Simulation summary

When Cu3NbS4 [P-43m, cubic] (on the lattice of Cu3VS4) is calculated with evGW@r²SCAN (remark: doubtful: the step to a band edge, which was taken from another method's bands, may not hold here), the calculated smallest direct gap is 3.014 eV. We ran PBEsol+U on CmO2 [Fm-3m, cubic] (-1.5% biaxial strain in the (111) plane, other dimensions held) and found that its largest spin moment on one atom is 6.409 μB. We ran HSE12s on Ti3PtS8 [R-3m, rhombohedral] (at 1.5 GPa) and found that its calculated smallest direct gap is 0.760 eV. We ran HSE06@PBE on RbYO2 [R-3m, rhombohedral] (+2.25% shear strain between [11-20] and [1-100]) and found that its calculated smallest direct gap is 5.439 eV. We ran PBEsol on SiSn [P3m1, trigonal] and found that its calculated band gap is 0.30 eV. When Co5Ga6 [Immm, orthorhombic] is calculated with PET-OMat-S (machine-learned potential), the energy of formation is -0.27 eV/atom. When Sr2Zn3Al5 [P-4m2, tetragonal] is calculated with PET-OMAD-S (machine-learned potential), the lowest optical phonon at the zone centre (negative if imaginary) is 70.15 cm⁻¹. When InBiS2 [R-3m, rhombohedral] is calculated with MACE-MPA-0 (machine-learned potential), the shear modulus (Hill average) is 21.72 GPa, the Young's modulus (Hill average) is 59.26 GPa, the elastic constant C11 is 99.48 GPa, the elastic constant C12 is 56.12 GPa, the elastic constant C13 is 38.55 GPa and the elastic constant C33 is 211.2 GPa. When CsICl6 [R-3, rhombohedral] (-3% biaxial strain in the (0001) plane) is calculated with HSE06, the calculated smallest direct gap is 3.390 eV, the median energy of the optical transitions is 5.862 eV, the energy relative to the unstrained cell is 2.795 meV/atom and the mean in-plane stress, positive in tension is -0.385 GPa. When PtLi7 [Fm-3m] (+1% biaxial strain in the (001) plane) is calculated with LDA, the energy relative to the unstrained cell is 0.156 meV/atom and the mean in-plane stress, positive in tension is 0.181 GPa. We ran rSCAN on MoReS2Te2 [Imm2, orthorhombic] and found that its density of states within about 0.4 eV of the Fermi level is 0.408 states/eV per atom. We ran PET-OMat-S (machine-learned potential) on SiPd2 [I4/mmm, tetragonal] (+2.25% shear strain between [100] and [001]) and found that its energy relative to the unstrained cell is 1.238 meV/atom and its shear stress is 1.214 GPa. When Ba2HfSe4 [P21/m, monoclinic] (+1.12% shear strain between [100] and [010]) is calculated with r²SCANh, the calculated band gap is 3.10 eV. We ran r2SCAN on In5Al3As5Sb3 [R3m] and found that its energy of formation is -0.33 eV/atom. When LaPt12B6 [R-3m, rhombohedral] (on the lattice of LaCo12B6) is calculated with HSE06, the density of states within about 0.4 eV of the Fermi level is 0.278 states/eV per atom. When Pd3AuSn6 [R-3m, rhombohedral] is calculated with OFR2, the calculated band gap is 0.00 eV. When TiCrIrZn [F-43m] (spins parallel) is calculated with PBEsol, the density of states within about 0.4 eV of the Fermi level is 0.424 states/eV per atom, the spin polarisation near the Fermi level is -59.11 % and the largest spin moment on one atom is 2.783 μB. When Ru3Ir2Ni2 [R-3m, rhombohedral] is calculated with MACE-MPA-0 (machine-learned potential), the energy of formation is 0.11 eV/atom. When CuAu-ordered Ga2PAs [P-4m2, tetragonal] (-1% biaxial strain in the (001) plane) is calculated with PBEsol, the lowest optical phonon at the zone centre (negative if imaginary) is 82.43 cm⁻¹. When CrCo3S4 [P-43m] (+2% biaxial strain in the (001) plane) is calculated with r2SCAN, the density is 4.390 g/cm³, the mean distance to the nearest neighbour is 2.169 Å, the shortest distance from Co to its first shell of neighbours is 2.198 Å, the longest distance from Co to its first shell of neighbours is 2.200 Å and the strain normal to the (001) plane is -1.092 %. We ran SevenNet-l3i5 (machine-learned potential) on Cd2NiO3 [P-3m1, trigonal] and found that its bulk modulus is 161 GPa. When MgLa2TiO6 [R-3, rhombohedral] is calculated with r2SCAN, the mean electron mass is 2.32 m_e. We ran PBEsol on Cd3ZnTe2Se2 [Cm] (P1 order with 50% unlike pairs) and found that its mean electron mass is 0.05 m_e. When MgLa3O [Pmmm, orthorhombic] is calculated with r2SCAN, the energy of formation is -1.22 eV/atom. We ran r2SCAN on KIn2TiCl6 [R3, rhombohedral] and found that its net moment is 0.10 μB/atom. We ran PBEsol on Ag3InAl2Se6 [I-4, tetragonal] (at 2 GPa) and found that its volume is 24.3 Å³/atom. We ran r2SCAN on VCoNiSi3 [R3m] (+2.25% uniaxial strain along [1-100], other dimensions held) and found that its median energy of the optical transitions is 2.529 eV, its energy relative to the unstrained cell is 6.810 meV/atom and its uniaxial stress, positive in tension is 7.359 GPa. When pyrite IrO2 is calculated with r2SCAN, the density of states within about 0.4 eV of the Fermi level is 0.612 states/eV per atom, the shear modulus (Hill average) is 157.0 GPa, the Young's modulus (Hill average) is 406.0 GPa, the elastic constant C11 is 504.9 GPa, the elastic constant C12 is 237.4 GPa and the elastic constant C44 is 174.8 GPa. We ran r2SCAN on B20 CoGe [P213] (-2.4% biaxial strain in the (001) plane) and found that its density is 9.319 g/cm³, its mean distance to the nearest neighbour is 2.336 Å, its shortest distance from Ge to its first shell of neighbours is 2.336 Å, its longest distance from Ge to its first shell of neighbours is 2.847 Å and its strain normal to the (001) plane is 2.550 %. When unstrained CoGe (Ni3Sn4 type, C2/m) is measured, the density is 8.24 g/cm³ (pycnometric). When VMoP2 [P-3m1] is calculated with LDA (remark: doubtful: it includes the strain energy of another functional's geometry), the energy of formation is -0.82 eV/atom. When ZnSnGePAs [P1, triclinic] is calculated with PET-MAD-S 1.6 (machine-learned potential), the volume is 21.9 Å³/atom. We ran r2SCAN on Y6Ru4ZnCd [P4/mmm, tetragonal] (-0.75% uniaxial strain along [001]) and found that its lattice constant a is 3.439 Å, its lattice constant c is 42.86 Å, its density is 7.308 g/cm³, its mean distance to the nearest neighbour is 2.965 Å, its shortest distance from Ru to its first shell of neighbours is 2.900 Å and its longest distance from Ru to its first shell of neighbours is 2.991 Å.